formula, space group, case, theory, result
TiPt9Cu2, P4/mmm, "neutral vacancy on the Pt sublattice (site 4 of 4), 48-atom simulation cell", r²SCAN+SOC, DOS within ~0.4 eV of E_F 0.824 states/eV per atom
Cd2Hg2SeTe3, Pm, -, DFT-HSE06, calculated largest E_g near the Fermi energy 0.250 eV; calculated E_LUMO − E_HOMO 0.250 eV